Formula & Case & Method & Remark & Quadrupole coupling constant C_Q of ¹¹⁵In [MHz] & ηQ \\
\hline
underdense amorphous InGaZnO4 of density 5.24 g/cm³ & In atom (with a share of the trapped electrons; neighbours O at 2.07, 2.11 and 2.12 Å; nearest metal In at 2.77 Å; 1.46 Å from the defect) at an O vacancy (charge 0; the missing O was bonded to 3 In and 1 Zn; nearest metals In at 1.5 Å, In at 2.0 Å, Zn at 2.8 Å, In at 2.8 Å and In at 3.3 Å) & HSE06 on r2SCAN geometries & such values missed their lab check, which had only other elements; a learned potential made the glass & 265 & 0.30 \\